First-principles data

Calculations on orthorhombic Ca₄OS₃ [Pmn2₁] with PBEsol yield a volume of 24.5 Å^3/atom.